Within DFT (r2SCAN), substitutional P on the O site (5-fold site) in magnesium zirconium oxide Mg6ZrO8 (Fm-3m) (on 1 of 32 sublattice sites) is found to have an energy of substitution of 7.36 eV.
A (110) slab of Ni-Fe compound Ni3Fe (P4/mmm) (7.0 Å thin film) was studied in DFT (r2SCAN), where its magnetic moment per atom equals 1.29 Bohr magnetons per atom.
Neutral antisite Sb on the Mn sublattice in lithium manganese antimonide LiMnSb (P4/nmm) (24-atom supercell) was studied in hybrid DFT (HSE06), where its theoretical highest occupied to lowest unoccupied eigenvalue gap equals 0.000 eV, its total spin moment per cell equals 4 μ_B and its largest local magnetic moment (spin contribution) equals 4.369 μ_B.
Within PET-MAD-S 1.6 (machine-learned potential), In4AlP2Sb3 (C2) is found to have a ΔHf of -0.29 eV per atom.
Substitutional Br on the Te site (next to 2 Sb and 1 Sc) in ScSbSe2Te (P1) (on 1 of 6 sublattice sites) was studied in r²SCAN+D3(BJ)-ATM, where its theoretical max. energy gap near EF equals 0.611 eV and its theoretical highest occupied to lowest unoccupied eigenvalue gap equals 0.000 eV.
Substitutional Au on the Pd site (site 2 of 2) in Pd-Al compound Pd2Al (Pnma) (on 1 of 16 sublattice sites) was studied in DFT (r2SCAN), where its energy of substitution equals 0.56 eV.
A (110)-oriented film of Pd-Ag-Ga compound Pd2AgGa (roughly 8 Å in thickness, outermost Ag sites occupied by Cu) was studied in hybrid DFT (HSE06) (remark: doubtful), where its D(E) averaged from about 0.2 eV below to about 0.2 eV above EF equals 0.223 states/eV per atom.
Within DFT (r2SCAN), a (10-10) slab of tantalum chromium aluminum carbide TaCrAlC (P63mc) (10.3 Å thin film) is found to have a vacuum work function of 4.25 eV.
Within MACE-MPA-0 (machine-learned potential), the scandium indium aluminum nitride ScIn3Al3N7 (Cm) is found to have a G_VRH of 58.78 GPa, an aggregate Young's modulus Y (VRH) of 154.1 GPa, a largest normal-mode wavenumber at the simulation cell's Brillouin-zone center of 708.9 cm^-1, a VRH Poisson's ratio of 0.311, a polycrystalline longitudinal elastic wave velocity vl of 6.479 km/s and an aggregate shear-wave velocity VS of 3.393 km/s.
Within r²SCAN+D3(BJ), the neutral Se vacancy (site 3 of 5) in Hf4ZrSe5Te5 (P3m1) (45-atom supercell) is found to have a D(E) averaged from about 0.4 eV below to about 0.4 eV above EF of 0.300 states/eV per atom.
Within vdW-DF3-opt2, a (110) slab of Ta-Au-Ag compound TaAuAg (P4/nmm) (8.1 Å thin film) is found to have a D(E) averaged from about 0.2 eV below to about 0.2 eV above EF of 0.667 states/eV per atom.
A (11-20) slab of Hf3NbC2Si2 (P3m1) (8.0 Å thin film) was studied in optB88-vdW, where its D(E) averaged from about 0.2 eV below to about 0.2 eV above EF equals 0.443 states/eV per atom.
the Mg-Y-Ga compound Mg2YGa4 (C2/c) was studied in HISS, where its theoretical energy band gap equals 0.00 eV.
boron monoselenide (BSe) (Fmm2) was studied in revTPSS, where its theoretical smallest direct gap equals 3.160 eV.
Within hybrid DFT (HSE06), a (101)-oriented film of hafnium titanium silicide HfTiSi (≈10-Å-thick layer with the outermost Ti substituted by Zr, indices in the ordered crystal's lattice basis) is found to have a D(E) averaged from about 0.2 eV below to about 0.2 eV above EF of 0.650 states/eV per atom.
Within DFT (PBEsol), substitutional Ni on the Ta site in barium bismuth tantalum oxide Ba2BiTaO6 (R-3) (on 1 of 4 sublattice sites) is found to have an energy of substitution of 8.56 eV.
A (100) film of TlCu3Se2 (about 14 Å thick) was studied in hybrid DFT (HSE06), where its electron affinity (EA) equals 3.60 eV.
Within HISS, substitutional Sb on the Sn site in zirconium tin silicide Zr5Sn3Si (P63/mcm) (on 1 of 12 sublattice sites) is found to have a D(E) averaged from about 0.4 eV below to about 0.4 eV above EF of 0.414 states/eV per atom.
Within DFT-LDA, a (110) slab of cesium lithium lead selenide CsLiPbSe2 (C2/m) (8.6 Å thin film) is found to have an ionisation energy of 3.97 eV.
Within HISS, a (010) slab of cesium rubidium gold phosphide CsRbAuP (Ama2) (11.4 Å thin film) is found to have a vacuum work function of 2.15 eV.
Within DFT (r2SCAN), substitutional Sc on the Zr site in L21 Zr2TiAl (on 1 of 16 sublattice sites) is found to have a lattice parameter along the a axis of 6.859 Å, an avg. dopant–NN distance (8 neighbors) of 2.987 Å and a relative change in volume per atom of 0.073 %.
the Co-Ni-Al compound Co4NiAl5 (P4/mmm) was studied in SG4, where its D(E) averaged from about 0.2 eV below to about 0.2 eV above EF equals 0.537 states/eV per atom.
the gadolinium silver silicide GdAgSi (P-62m) was studied in DFT (PBEsol), where its elastic modulus C13 equals 71.76 GPa, its elastic modulus C33 equals 162.8 GPa, its elastic modulus C44 equals 73.37 GPa, its largest local magnetic moment (spin contribution) equals 6.995 μ_B, its VRH Poisson's ratio equals 0.258 and its polycrystalline longitudinal elastic wave velocity vl equals 4.543 km/s.
Within DFT (r2SCAN), the yttrium gallium oxide Y3GaO (Pm-3m) is found to have a lattice parameter along the a axis of 4.688 Å.